Task: estimate the rev-vdW-DF2 result for Al4AsP3 (P-43m).
Answer: energy of mixing from AlAs and AlP in the F-43m structure 6.498 meV/atom